Simulation summary

monoclinic hafnium oxide, selenium incorporated on the oxygen sublattice, O site with Hf coordination number 3 and average bond distance 2.08 Å, supercell moment 0 μB for charge 0, 1 μB for charge -1 by HISS (remark: such values missed their lab check) -> vertical photoionisation energy for electron release from charge state -1 1.32 eV